First-principles data

K₃NBr₆ [C2/m, no. 12], start: HSE06 / derived from G0W0 from HSE06 / G0W0 correction to the HSE06 band gap: 1.60 eV
KOsO₄Cl [F4̄3m, no. 216] / derived from G0W0 from HSE06 / G0W0 correction to the HSE06 band gap: 1.92 eV